Calculated properties

double perovskite Ba₂NiMoO₆ | r2SCAN+rVV10 | net magnetization 0.00 Bohr magnetons per atom
NbTe₂ (No. 10) | r2SCAN+rVV10 | net magnetization 0.00 Bohr magnetons per atom
RaAg₂SnTe₄ (No. 23) | r2SCAN+rVV10 | net magnetization 0.00 Bohr magnetons per atom
K₂HgSiO₄ (No. 82) | r2SCANh | net magnetization 0.00 Bohr magnetons per atom